Within LAK on r2SCAN geometries, an In atom (bonded to 5 O; 2.81 Å from the defect) at an O vacancy with one H 3.7 Å away (charge -1; as H on metal; the missing O was bonded to 3 In; the metals nearest to the vacant site are In at 1.9 Å, In at 2.0 Å, In at 2.4 Å, In at 2.7 Å and Zn at 4.0 Å) in amorphous In-Zn oxide (In:Zn = 5:1) (remark: such values missed their lab check, which had only other elements; a learned potential made the glass; the structure isn't a minimum in HSE06; it may ionize in a larger cell; metals trap two of the electrons, and in HSE06 such forms are almost never as stable as charge +1) is found to have an indium-115 quadrupolar coupling C_Q of 236 MHz.
An In atom (bonded to 6 O; 3.18 Å from the defect) at interstitial H (charge -1; as H on metal; nearest metals In at 1.8 Å, In at 2.1 Å, Ga at 2.7 Å, In at 3.2 Å and Ga at 3.4 Å) in amorphous In-Ga oxide (In:Ga = 1:1) was studied in LAK on r2SCAN geometries (remark: such values missed their lab check, which had only other elements; a learned potential made the glass; usually not the lowest form at this charge; includes a lasting rearrangement of the glass), where its indium-115 quadrupolar coupling C_Q equals 207 MHz.
An In atom (bonded to 5 O; to 6 O without the defect; 2.46 Å from the defect) at an O vacancy with one H 4.6 Å away (charge -1; as H on metal; the missing O was bonded to 3 In and 1 Zn; the metals nearest to the vacant site are In at 1.7 Å, In at 2.3 Å, In at 2.5 Å, In at 2.5 Å and Zn at 3.5 Å) in a-InZnO (In:Zn = 1:1) was studied in DFT-r2SCAN (remark: such values missed their lab check, which had only other elements; a learned potential made the glass; it may ionize in a larger cell; metals trap two of the electrons, and in HSE06 such forms are almost never as stable as charge +1), where its indium-115 quadrupolar coupling C_Q equals -163 MHz and its asymmetry parameter η of the electric field gradient tensor equals 0.54.
An In atom (bonded to 6 O; 3.83 Å from the defect) at an O vacancy (charge +2; the missing O was bonded to 1 In and 2 Ga; nearest metals Ga at 2.4 Å, In at 2.5 Å, Ga at 2.5 Å, Zn at 2.9 Å and Zn at 3.3 Å) in amorphous In-Ga-Zn oxide (In:Ga:Zn = 1:3:2) was studied in DFT-r2SCAN (remark: such values missed their lab check, which had only other elements; a learned potential made the glass; the sign means little, as η is near 1), where its indium-115 quadrupolar coupling C_Q equals 203 MHz and its asymmetry parameter η of the electric field gradient tensor equals 0.93.
Within HSE06 on r2SCAN geometries, an In atom (with a share of the trapped electrons; neighbours O at 2.27, 2.29, 2.31 and 2.42 Å; nearest metal Ga at 2.85 Å; 1.67 Å from the defect) at an O vacancy holding one H (charge -1; as H on metal; the missing O was bonded to 1 In, 1 Ga and 1 Zn; nearest metals In at 1.7 Å, Ga at 1.8 Å, Ga at 2.7 Å, Ga at 3.1 Å and In at 3.7 Å) in amorphous multicomponent oxide with In, Ga and Zn cations in a mole ratio of 3:2:1 (remark: such values missed their lab check, which had only other elements; a learned potential made the glass; metals trap two of the electrons, and in HSE06 such forms are almost never as stable as charge +1; includes a lasting rearrangement of the glass) is found to have an indium-115 quadrupolar coupling C_Q of -256 MHz and an asymmetry parameter η of the electric field gradient tensor of 0.22.
An In atom (bonded to 6 O at 2.04 to 2.38 Å) in amorphous multicomponent oxide with In, Ga and Zn cations in a mole ratio of 4:1:1 (quenched, defect-free, sample ID 6) was studied in r2SCAN with semicore states (remark: such values missed their lab check, which had only other elements; a learned potential made the glass), where its indium-115 quadrupolar coupling C_Q equals -370 MHz.
Within DFT-r2SCAN, an In atom (with a share of the trapped electrons; neighbours O at 2.13, 2.17 and 2.35 Å; nearest metal Zn at 2.64 Å; 2.64 Å from the defect) at interstitial H (charge -1; as a hydroxyl; nearest metals Zn at 2.2 Å, Zn at 2.3 Å, Zn at 2.4 Å, Zn at 2.4 Å and Zn at 2.5 Å) in a-InZnO (In:Zn = 1:5) (remark: such values missed their lab check, which had only other elements; a learned potential made the glass; metals trap two of the electrons, and in HSE06 such forms are almost never as stable as charge +1; includes a lasting rearrangement of the glass) is found to have an indium-115 quadrupolar coupling C_Q of -408 MHz and an asymmetry parameter η of the electric field gradient tensor of 0.22.
An In atom (bonded to 4 O; 3.77 Å from the defect) at an O vacancy with one H 2.2 Å away (charge -1; as H on metal; the missing O was bonded to 1 In and 3 Zn; the metals nearest to the vacant site are Zn at 1.5 Å, In at 1.9 Å, Zn at 2.4 Å, Zn at 2.5 Å and Zn at 3.7 Å) in amorphous multicomponent oxide with In, Ga and Zn cations in a mole ratio of 2:1:2 was studied in HSE06 on r2SCAN geometries (remark: such values missed their lab check, which had only other elements; a learned potential made the glass; metals trap two of the electrons, and in HSE06 such forms are almost never as stable as charge +1), where its indium-115 quadrupolar coupling C_Q equals -261 MHz.